Formula; Space group; Functional; Remark; Enthalpy of formation [eV/atom]
Ca2Cd2AsS2Cl; Imm2; WC; -; -1.30
Ta2W2Ag; I4/mmm; LAK; doubtful: it relaxed to a cell whose proportions differ from the given one's by over 8%; 0.30
Rb2HgTe; Fm-3m; PBEsol; -; -0.72
Mg2CdZnSeS3; Pm; PBEsol; -; -1.01
CaSc2Cu3; P4/mmm; optB88-vdW; doubtful: it includes the strain energy of another functional's geometry; -0.26
Sc2Al2GeO8; C2/m; LDA; doubtful: it includes the strain energy of another functional's geometry; -3.22
ScNaO2; R-3m; SevenNet-l3i5 (machine-learned potential); -; -2.61
AuAlSeS; P2; PBEsol; -; -0.59
CsK3Zn2Se4; Cm; r2SCAN+rVV10+SOC; -; -1.22
Pt2AgGa; I4/mmm; RPA@r2SCAN; -; -0.35
BaZn2Al2; P4/mmm; HSE06; -; -0.21
Y2CuIn; Fm-3m; PET-OMAD-S (machine-learned potential); -; -0.35